amorphous oxide of In and Zn in the atomic ratio 2:1, O atom (bonded to 3 In; to 2 In and 2 Zn without the defect; 3.66 Å from the defect) at interstitial H (charge -1; as a hydroxyl; nearest metals Zn at 2.4 Å, Zn at 2.5 Å, In at 2.7 Å, In at 2.8 Å and In at 3.0 Å); HSE06 on r2SCAN geometries (remark: such values missed their lab check; a learned potential made the glass; metals trap two of the electrons, and in HSE06 such forms are almost never as stable as charge +1; includes a lasting rearrangement of the glass); nuclear quadrupole coupling constant C_Q of ¹⁷O 4.17 MHz
amorphous In-Ga-Zn oxide (In:Ga:Zn = 2:3:1), O atom (bonded to 3 In; 3.25 Å from the defect) at an O vacancy (charge 0; the missing O was bonded to 2 In and 2 Ga; nearest metals In at 1.9 Å, Ga at 1.9 Å, Ga at 2.4 Å, In at 2.4 Å and In at 3.6 Å); r2SCAN meta-GGA (remark: such values missed their lab check; a learned potential made the glass); nuclear quadrupole coupling constant C_Q of ¹⁷O 5.48 MHz; asymmetry η_Q of the quadrupole coupling tensor 0.42